Calculated properties

| compound | system | method | remark | ⁷⁵As nuclear quadrupole coupling constant [MHz] | spin density integrated over the atom's Voronoi cell [electrons] |
|---|---|---|---|---|---|
| ZB gallium arsenide | B<sub>Ga</sub>-O<sub>As</sub>, charge 0, spin 1/2, about C3v symmetry, nucleus: As with 1 B at 2.06 Å and 3 Ga at 2.47 to 2.49 Å, 2.06 Å from the atom with the most spin, mean of 3 alike | r2SCAN on HSE06 geometries | this charge is never the stable one | 8.69 | -0.007 |